Q: What does PBE+U give for Na4Mn7CoO16 [P2/m]?
A: The theoretical gap between filled and empty bands at the mesh's k-points, which can be wider than the band gap (0 if under 0.1 eV) is 0.50 eV.

Task: estimate the DFT (LDA) result for NbTaLiRbO6 [R3] (lattice fixed to that of KLiTaNbO6).
Answer: theoretical smallest direct gap 2.828 eV